K₂SCl₄I₂ (space group I4/m) by r2SCAN → ρ 2.994 g cm⁻³, nearest-neighbor distance averaged over all atoms 2.640 angstrom, cell length a 7.354 angstrom, length of lattice vector c 10.38 angstrom, mean I NN distance 2.733 angstrom